- ZrGeO4 [Cmmm, No. 65], (010) biaxial strain, ε = -1.5%: rigid-ion Morse (force field) E(ε) − E(0) 12.23 meV/atom, mean in-plane stress (negative in compression) -12.24 GPa
- AgAu2TeSe3I [Cm], +3% uniaxial strain along [001], other dimensions held: GGA-PBEsol E(ε) − E(0) 2.196 meV/atom, uniaxial stress (+ tensile, − compressive) 0.868 GPa